Q: What does r²SCAN give for Zr2HfN3 in P2/m (-1.5% isotropic strain within the (001) plane)?
A: The volume per atom is 11.7 A^3/atom.